Computed values

Crystal & Space group & System & Method & Remark & Result \\
\hline
Fe2Si3 & P-3m1 & neutral Si vacancy (6-fold site), 30-atom cell, Si-rich & r²SCAN & - & formation energy 1.4 eV \\
cubic perovskite SrFeO$_{3}$ & Pm$\bar{3}$m & neutral oxygen self-interstitial (O$_{\mathrm{i}}$), 35-atom cell, from the pure elements & GGA-PBEsol & - & formation energy 1.9 eV \\
intermetallic MnPd$_{14}$Ga & P4/mmm & neutral palladium vacancy defect (VPd) (site 4 of 5), 32-atom cell & r²SCAN & doubtful & net spin moment of the cell 12.88 μB \\
LuSbI$_{6}$ & C2 & 2D sheet, 1 layer & HISS & - & electron affinity 3.3 eV \\